Ru (space group P63/mmc), free-standing 0.64 nm thick (0001) film, 3 atomic layers, with 7.9 F atoms/nm² adsorbed in an ordered layer on the top face, 300 K, current along [11-20] by r²SCAN (remark: not checked against measurements) => Sharvin conductance per width G$_{Sh}$/W at a Fermi-level offset of -0.2 eV 11.4 G₀/nm, Sharvin conductance per width G$_{Sh}$/W at a Fermi-level offset of -0.1 eV 11.6 G₀/nm, Sharvin conductance per width G$_{Sh}$/W at a Fermi-level offset of +0.1 eV 11.8 G₀/nm, Sharvin conductance per width G$_{Sh}$/W at a Fermi-level offset of +0.2 eV 11.9 G₀/nm
NiSi$_{2}$ (space group Fm$\bar{3}$m), unsupported 0.45-nm-thick nanosheet with (100) faces, made, 3-atomic-layer slab, Si termination on both surfaces, 300 K, current ∥ [001] by PBEsol on rescaled r²SCAN geometries (remark: not checked against measurements) => ballistic conductance per unit width 8.65 G₀/nm, ballistic Landauer conductance per cross-sectional area G/A 1.49 ×10¹⁵ S/m², ballistic G/A as a fraction of the bulk value 2.70, conductivity ratio σ/σ$_{bulk}$ assuming equal, constant relaxation times 3.54
Ta (space group Im$\bar{3}$m), unsupported 2.34-nm-thick nanosheet with (110) faces, made, 10 monolayers, 300 K, transport along [001] by PBEsol + non-self-consistent spin-orbit coupling on rescaled r²SCAN geometries (remark: not checked against measurements) => Sharvin conductance per width G$_{Sh}$/W at a Fermi-level offset of -0.2 eV 55.4 G₀/nm, Sharvin conductance per width G$_{Sh}$/W at a Fermi-level offset of -0.1 eV 53.4 G₀/nm, Sharvin conductance per width G$_{Sh}$/W at a Fermi-level offset of +0.1 eV 47.1 G₀/nm, Sharvin conductance per width G$_{Sh}$/W at a Fermi-level offset of +0.2 eV 44.0 G₀/nm
Pt (space group Fm$\bar{3}$m), unsupported 4.98-nm-thick nanosheet with (111) faces, made, 22 monolayers, 300 K, transport along [10$\bar{1}$] by r²SCAN on rescaled PBEsol geometries (remark: not checked against measurements) => Sharvin conductance per width G$_{Sh}$/W at a Fermi-level offset of -0.2 eV 119 G₀/nm, Sharvin conductance per width G$_{Sh}$/W at a Fermi-level offset of -0.1 eV 122 G₀/nm, Sharvin conductance per width G$_{Sh}$/W at a Fermi-level offset of +0.1 eV 98.4 G₀/nm, Sharvin conductance per width G$_{Sh}$/W at a Fermi-level offset of +0.2 eV 83.6 G₀/nm
CoSi$_{2}$ (space group Fm$\bar{3}$m), unsupported 1.13-nm-thick nanosheet with (110) faces, made, slab of 6 atomic layers, ordered F adlayer (5 atoms/nm²) on the top surface, 300 K, transport along [001] by PBEsol on rescaled r²SCAN geometries (remark: not checked against measurements) => Sharvin conductance per width G$_{Sh}$/W at a Fermi-level offset of -0.2 eV 5.40 G₀/nm, Sharvin conductance per width G$_{Sh}$/W at a Fermi-level offset of -0.1 eV 5.11 G₀/nm, Sharvin conductance per width G$_{Sh}$/W at a Fermi-level offset of +0.1 eV 5.86 G₀/nm, Sharvin conductance per width G$_{Sh}$/W at a Fermi-level offset of +0.2 eV 5.48 G₀/nm
TiN (space group Fm$\bar{3}$m), unsupported 1.8-nm-thick nanosheet with (110) faces, made, 12 monolayers, 300 K, transport along [1$\bar{1}$0] by PBEsol on rescaled r²SCAN geometries (remark: not checked against measurements; functionals differ widely on its moments) => Sharvin conductance per width G$_{Sh}$/W at a Fermi-level offset of -0.2 eV 16.8 G₀/nm, Sharvin conductance per width G$_{Sh}$/W at a Fermi-level offset of -0.1 eV 17.0 G₀/nm, Sharvin conductance per width G$_{Sh}$/W at a Fermi-level offset of +0.1 eV 19.6 G₀/nm, Sharvin conductance per width G$_{Sh}$/W at a Fermi-level offset of +0.2 eV 20.3 G₀/nm
WSi$_{2}$ (space group I4/mmm), unsupported 0.68-nm-thick nanosheet with (110) faces, made, slab of 3 atomic layers, ordered N adlayer (5.6 atoms/nm²) on the top surface, 300 K, transport along [1$\bar{1}$$\bar{1}$] by PBEsol + non-self-consistent spin-orbit coupling on rescaled r²SCAN geometries (remark: not checked against measurements) => Sharvin conductance per width G$_{Sh}$/W at a Fermi-level offset of -0.2 eV 5.97 G₀/nm, Sharvin conductance per width G$_{Sh}$/W at a Fermi-level offset of -0.1 eV 5.65 G₀/nm, Sharvin conductance per width G$_{Sh}$/W at a Fermi-level offset of +0.1 eV 5.45 G₀/nm, Sharvin conductance per width G$_{Sh}$/W at a Fermi-level offset of +0.2 eV 4.59 G₀/nm
Ag (space group Fm$\bar{3}$m), unsupported 0.41-nm-thick nanosheet with (100) faces, made, 2 monolayers, 300 K, transport along [011] by r²SCAN (remark: not checked against measurements) => Sharvin conductance per width G$_{Sh}$/W at a Fermi-level offset of -0.2 eV 5.12 G₀/nm, Sharvin conductance per width G$_{Sh}$/W at a Fermi-level offset of -0.1 eV 5.23 G₀/nm, Sharvin conductance per width G$_{Sh}$/W at a Fermi-level offset of +0.1 eV 5.43 G₀/nm, Sharvin conductance per width G$_{Sh}$/W at a Fermi-level offset of +0.2 eV 5.53 G₀/nm